First-principles data

According to RPBE on r2SCAN+rVV10 geometries, one Li atom on defect-free freestanding single-layer 1T-HfSe$_{2}$ (remark: the same calculation in r2SCAN+rVV10 missed its lab check; may not be converged) has a saddle-point energy for permeation relative to the free atom of 0.49 eV.

At the r2SCAN+rVV10 level, single V atom on Se-deficient freestanding monolayer 1T-PtSe$_{2}$, with a closest pair of Se atoms removed from the top and bottom surfaces (remark: this method missed its lab check; may not be converged) shows a saddle-point energy for permeation relative to the free atom of -4.69 eV, an energy relative to bulk V at the transition state for passing through of 0.22 eV and an energy at the top of the pass-through path measured from the adatom state on the pristine monolayer of -1.75 eV.